Calculated properties

Compound  Space group  System  Theory  Remark  Result
CaZn₂Sb₂  No. 164  As substituting for Sb (As_Sb), 1 in 12  vdW-DF-cx  doubtful: it includes the strain energy of another functional's geometry  substitutional energy -0.55 eV
rhombohedral aluminum carbide (101̄1) surface  No. 166  14.4 Å film  DFT (PBEsol)  -  electron affinity 2.95 eV
D023 zirconium trialuminide  -  Hg substituting for Al (Hg_Al) (site 3 of 3), 16.7% Hg  DFT (PBEsol)  -  electronic DOS in a window of about ±0.4 eV centered on the Fermi energy 0.336 states/eV per atom
AuPdZn₂ (1 1 0) surface  No. 225  4.4 Å film  PET-OMat-S (machine-learned potential)  -  surface energy γ 0.84 J m⁻²
WMo3SeSTe6  Pm  -  HSE03  -  calculated band gap 0.97 eV
YSc₂N₃  No. 71  -  DFT (LDA)  doubtful: it includes the strain energy of another functional's geometry  formation energy -2.44 eV per atom
MgZn2S2Se  P3m1  As substituting for Se, under +1.5% of biaxial strain in the (0001) plane (on the ordered crystal's own axes), 1 in 4  hybrid DFT (HSE06)  doubtful  total spin moment ms of the cell 0.000 μB; maximum spin magnetic moment on a single atom 0.000 μB
orthorhombic magnesium silicon nitride (1 0 0) surface  No. 33  8.0 Å film  DFT (PBE)  -  ionisation energy 4.78 eV
Se  Pbam  I substituting for Se, 6.25% I  r²SCAN+D3(BJ)  -  electronic DOS in a window of about ±0.4 eV centered on the Fermi energy 0.464 states/eV per atom
HfZrP₂Cl₂  No. 6  2D sheet, 1 layer  PBE+D3(BJ)  doubtful  effective mass of electrons 4.27 m0
HfNi  -  (010) surface slab, about 15 Å thick  DFT (PBEsol)  -  electron work function 3.96 eV
inverse perovskite Sc₃InC  -  -  DFT (r2SCAN)  -  atomic volume 18.7 Å^3/atom